First-principles data

## COOH on Rh(111) in the presence of preadsorbed acac (1.9 ligands/nm²), 1.57 nm² cell, acac: acetylacetonate
optB88-vdW//rev-vdW-DF2 results
remark: the same calculation in rev-vdW-DF2 missed its lab check on clean surfaces; the clean surface's cell may differ in width
shift in adsorption energy vs. the clean surface (positive if weaker): -0.40 eV

## Al(CH3)3 adsorbed on the Ru(10-15) surface precovered with 5.9 × 10^14 Al atoms/cm², simulation cell of 1.35 nm² in the surface plane
RPBE//rev-vdW-DF2 results
remark: the same calculation in rev-vdW-DF2 missed its lab check on clean surfaces; an adsorbed state may be short-lived; it may split as it lands; the clean surface was searched harder than the layer
shift in adsorption energy vs. the clean surface (positive if weaker): 0.97 eV

## MoO2I2 adsorbed on Mo(110) precovered with 7.1 CH3 per nm², 1.12 nm² cell
rev-vdW-DF2 results
remark: this method missed its lab check on clean surfaces; it may split as it lands
shift in adsorption energy vs. the clean surface (positive if weaker): 2.96 eV

## SiHCl3 adsorbed on Ni/Si-terminated NiSi(111) precovered with 1.9 dmap per nm², 1.54 nm² cell, dmap: 1-dimethylamino-2-propoxide
r2SCAN+rVV10//rev-vdW-DF2 results
remark: the same calculation in rev-vdW-DF2 missed its lab check on clean surfaces; the layer has a lower arrangement that the search missed; the clean surface's cell may differ in width
shift in adsorption energy vs. the clean surface (positive if weaker): 0.01 eV

## SiH2Cl adsorbed on Si-terminated tetragonal MoSi2(112) precovered with 3.6 (Cp) per nm², simulation cell of 1.65 nm² in the surface plane
RPBE//rev-vdW-DF2 results
remark: the same calculation in rev-vdW-DF2 missed its lab check on clean surfaces; an adsorbed state may be short-lived; the search may have missed a lower arrangement of the layer; the clean surface's cell may differ in width
shift in adsorption energy vs. the clean surface (positive if weaker): 1.27 eV